According to transition-state theory on optB88-vdW//r2SCAN+rVV10 (no better than guessing on published processes), the initial uptake of bis(ethylcyclopentadienyl)ruthenium after the inhibitor bis(dimethylamino)dimethylsilane (100 Pa; a full layer wherever it stays) on Co(0001) (bare) versus SiOCH, represented by methylated amorphous SiO2 with 2.8 Si–CH3 and 1.4 OH per nm² (p_precursor = 10 Pa) (remark: r2SCAN+rVV10 missed its lab check on sticking probabilities; first steps on ideal surfaces, not a film's selectivity; one patch of a glass that a learned potential made; the slab may have a lower form; this approach missed its lab check on selectivity; uptake on Co(0001) may be too high; uptake on SiOCH may be too high) has a log10 of the relative uptake rate on Co(0001) versus SiOCH at 150 °C of 23.4, a log10 of the relative uptake rate on Co(0001) versus SiOCH at 250 °C of 18.3 and a log10 of the relative uptake rate on Co(0001) versus SiOCH at 350 °C of 14.6.